Simulation summary

1. Si: silicon with 1 B and 3 O added, and 1 Si removed, in charge state −1, structure 887a03: PBEsol energy from the start -0.07 eV